Calculated properties

[HSE06 on r²SCAN geometries] a-InGaZnO4 obtained at a quenching rate of 3 K ps⁻¹, O atom (bonded to 1 In and 3 Zn; 3.89 Å from the defect) at an O vacancy holding two H (charge +2; as one H on metal and a hydroxyl; the missing O was bonded to 2 In and 2 Zn; nearest metals In at 2.1 Å, In at 2.1 Å, Zn at 2.2 Å, Zn at 2.5 Å and Ga at 3.4 Å) (remark: such values missed their lab check; a learned potential made the glass): ¹⁷O NMR quadrupolar coupling parameter C_Q = -3.02 MHz
[r2SCAN] amorphous In-Zn mixed oxide with a molar In-to-Zn ratio of 1:2, O atom (bonded to 1 In and 3 Zn; 3.33 Å from the defect) at an O vacancy holding one H (charge +1; as H on metal; the missing O was bonded to 2 In and 1 Zn; nearest metals Zn at 1.8 Å, In at 2.0 Å, In at 2.3 Å, In at 3.2 Å and Zn at 3.5 Å) (remark: such values missed their lab check; a learned potential made the glass): ¹⁷O NMR quadrupolar coupling parameter C_Q = -3.75 MHz, electric field gradient asymmetry parameter = 0.61
[r2SCAN] amorphous In-Zn mixed oxide with a molar In-to-Zn ratio of 1:5, O atom (neighbours Zn at 2.07 Å (which has 3 O), Zn at 2.11 Å (5 O), Zn at 2.11 Å (4 O), Zn at 2.14 Å (4 O), In at 2.24 Å (6 O); 2.58 Å from the defect) at an O vacancy (charge 0; the missing O was bonded to 4 Zn; nearest metals Zn at 1.7 Å, Zn at 1.7 Å, Zn at 1.8 Å, Zn at 2.4 Å and Zn at 3.2 Å) (remark: such values missed their lab check; a learned potential made the glass): ¹⁷O NMR quadrupolar coupling parameter C_Q = -1.75 MHz, electric field gradient asymmetry parameter = 0.70
[r2SCAN] amorphous In-Ga-Zn oxide (In:Ga:Zn = 3:2:1), O atom (bonded to 2 In and 1 Ga; 2.58 Å from the defect) at interstitial H (charge +1; as a hydroxyl; nearest metals In at 2.6 Å, In at 2.7 Å, In at 2.7 Å, Ga at 2.8 Å and In at 3.0 Å) (remark: such values missed their lab check; a learned potential made the glass): ¹⁷O NMR quadrupolar coupling parameter C_Q = 3.42 MHz, electric field gradient asymmetry parameter = 0.49
[LAK on r²SCAN geometries] amorphous Ga-Zn mixed oxide with a molar Ga-to-Zn ratio of 1:5, O atom (bonded to 1 Ga and 3 Zn at 1.86 to 2.09 Å), pristine, quenched model 6 (remark: such values missed their lab check; a learned potential made the glass; the sign means little, as η is near 1): ¹⁷O NMR quadrupolar coupling parameter C_Q = -1.85 MHz
[r²SCAN with semicore states] amorphous multicomponent oxide with In, Ga and Zn cations in a mole ratio of 2:1:3, O atom (bonded to 1 In, 1 Ga and 2 Zn at 1.89 to 2.20 Å), pristine, quenched model 5 (remark: such values missed their lab check; a learned potential made the glass): ¹⁷O NMR quadrupolar coupling parameter C_Q = 3.38 MHz
[HSE06 on r²SCAN geometries] amorphous Ga-Zn mixed oxide with a molar Ga-to-Zn ratio of 2:1, O atom (bonded to 2 Ga and 1 Zn; 3.64 Å from the defect) (the higher in coupling of 2 such) at interstitial H (charge -1; as H on metal; nearest metals Zn at 1.6 Å, Ga at 1.9 Å, Ga at 2.9 Å, Ga at 2.9 Å and Ga at 3.0 Å) (remark: such values missed their lab check; a learned potential made the glass; usually not the lowest form at this charge): ¹⁷O NMR quadrupolar coupling parameter C_Q = 4.96 MHz
[LAK on r²SCAN geometries] amorphous In-Zn oxide (In:Zn = 2:1), O atom (bonded to 2 In and 2 Zn; 3.82 Å from the defect) at interstitial H (charge +1; as a hydroxyl; nearest metals Zn at 2.4 Å, Zn at 2.5 Å, Zn at 2.5 Å, In at 2.8 Å and Zn at 2.9 Å) (remark: such values missed their lab check; a learned potential made the glass): ¹⁷O NMR quadrupolar coupling parameter C_Q = 1.19 MHz
[r2SCAN] amorphous In-Zn mixed oxide with a molar In-to-Zn ratio of 1:3, O atom (bonded to 2 In and 2 Zn; 2.63 Å from the defect) at an O vacancy (charge +2; the missing O was bonded to 1 In and 3 Zn; nearest metals Zn at 2.4 Å, In at 2.4 Å, Zn at 2.5 Å, Zn at 2.7 Å and Zn at 2.9 Å) (remark: such values missed their lab check; a learned potential made the glass): ¹⁷O NMR quadrupolar coupling parameter C_Q = 4.78 MHz, electric field gradient asymmetry parameter = 0.69
[HSE06 on r²SCAN geometries] amorphous In-Zn mixed oxide with a molar In-to-Zn ratio of 1:1, O atom (bonded to 3 In and 1 Zn; 2.58 Å from the defect) at an O vacancy with one H 2.2 Å away (charge -1; as H on metal; the missing O was bonded to 2 In and 1 Zn; the metals nearest to the vacant site are In at 1.6 Å, In at 1.8 Å, Zn at 2.3 Å, In at 3.2 Å and In at 3.3 Å) (remark: such values missed their lab check; a learned potential made the glass; the structure isn't a minimum in HSE06; it may ionize in a larger cell; metals trap two of the electrons, and in HSE06 such forms are almost never as stable as charge +1): ¹⁷O NMR quadrupolar coupling parameter C_Q = -1.48 MHz
[HSE06 on r²SCAN geometries] Ga2O3 with an amorphous structure, O atom (bonded to 3 Ga; to 4 Ga without the defect; 2.32 Å from the defect) at an O vacancy (charge 0; the missing O was bonded to 3 Ga; nearest metals Ga at 1.7 Å, Ga at 1.7 Å, Ga at 2.1 Å, Ga at 3.1 Å and Ga at 3.2 Å) (remark: such values missed their lab check; a learned potential made the glass): ¹⁷O NMR quadrupolar coupling parameter C_Q = 4.63 MHz
[LAK on r²SCAN geometries] amorphous multicomponent oxide with In, Ga and Zn cations in a mole ratio of 2:3:1, O atom (bonded to 1 In, 3 Ga and 1 Zn at 1.95 to 2.34 Å), pristine, quenched model 3 (remark: such values missed their lab check; a learned potential made the glass): ¹⁷O NMR quadrupolar coupling parameter C_Q = 2.15 MHz